{"formula": "gaseous Me2S", "case": "name: dimethyl sulfide", "xc": "binary-encounter-Bethe (BEB) theory on G0W0 levels//ωB97X-D3(BJ)", "remark": "not checked against measurements", "k_iz (Maxwellian, T_e = 2 eV) [m³/s]": 4.1e-16, "k_iz (Maxwellian, T_e = 3 eV) [m³/s]": 2.8e-15, "k_iz (Maxwellian, T_e = 5 eV) [m³/s]": 1.6e-14, "k_iz (Maxwellian, T_e = 10 eV) [m³/s]": 7.9e-14}